First-principles data

formula; space group; method; result
V4SbSe8; I-4m2; DFT (r2SCAN); "PDOS(EF) of vanadium 3d orbitals per eV per atom of V 0.55; PDOS(EF) of antimony 5s orbitals per eV per atom of Sb 0.16; PDOS(EF) of antimony 5p orbitals per eV per atom of Sb 0.16; PDOS(EF) of selenium 4p orbitals per eV per atom of Se 0.11"
NaYTe2; R-3m; r2SCAN+rVV10 shifted to the HSE06 gap; "no(589 nm) 2.93; refractive index for 589 nm light polarised parallel to the c-axis 2.67"
TbAuAl; Pnma; DFT (r2SCAN); "reflectance at 450 nm 45 %; reflectance at 550 nm 52 %; reflectance at 633 nm 58 %; reflectance at 650 nm 58 %"
La2Pt6GeB; I4mm; DFT (r2SCAN); "ε″ (interband, 0.5 eV) 24; ε″ (interband, 0.75 eV) 24; ε″ (interband, 1 eV) 31; ε″ (interband, 1.25 eV) 33; ε″ (interband, 1.5 eV) 33; ε″ (interband, 2 eV) 21"
Ti4RhZn; P4/mmm; DFT (r2SCAN); "second-order elastic constant C11 246 GPa; second-order elastic constant C12 91.6 GPa; second-order elastic constant C13 115 GPa; second-order elastic constant C33 172 GPa; second-order elastic constant C44 102 GPa; second-order elastic constant C66 77.8 GPa"
TaNbW; Cmcm; DFT (r2SCAN); density of states at the Fermi level 0.95 per eV per atom
Y5Pd4Al; P4/mmm; DFT (r2SCAN); "rigidity modulus 34.7 GPa; Young modulus 92.1 GPa; transverse contraction ratio 0.33; mass density 6.81 g cm⁻³; incompressibility K 88.4 GPa; elastic anisotropy (universal index) 0.01"
La2MgNi4As3; P-4m2; DFT (r2SCAN); "Bader volume averaged over La sites 20.8 Å3; Bader volume averaged over Mg sites 6.2 Å3; Bader volume averaged over Ni sites 15.5 Å3; Bader volume averaged over As sites 20.7 Å3"
BaInSi; P6_3/mmc; DFT (r2SCAN); "plasma energy ħω_p 2.67 eV; √⟨v_F²⟩ 4.13 ×10⁵ m/s; electrical resistivity times electron MFP 29.6 ×10⁻¹⁶ Ω m²; ωp,min 2.65 eV; largest principal plasma frequency 2.70 eV; resistivity–mean free path product along the best axis 29.2 ×10⁻¹⁶ Ω m²"
BaNi3Sb2; C2/m; DFT (r2SCAN); "antimony 5p occupation number per atom 4.0; mean energy of the filled antimony 5p states measured from the Fermi level -3.52 eV"
thorium nitride iodide; P4/nmm; r2SCAN+rVV10; electron effective mass 0.80 m0
Y8Pd2Pt; C2/m; DFT (r2SCAN); "avg. Bader charge (Y) 1.15 e; avg. Bader charge (Pd) -2.93 e; avg. Bader charge (Pt) -3.35 e"